Calculated properties

* Co₂Al₅ (space group No. 166), (11-20)-layered antiferromagnetic order: mTASK computed VBM–CBM gap 0.0 eV
* Ru₃Ge (space group No. 225): GAM (remark: doubtful: the cell is unstable against strain in DFT) bulk modulus B 213 GPa
* InSc₃N₃Sb (space group No. 156): r2SCAN+rVV10 ΔEf -1.3 eV per atom
* PdNiIn₂ (space group No. 156): rSCAN (remark: doubtful) Fermi velocity averaged over the Fermi surface 3.920 10⁵ m/s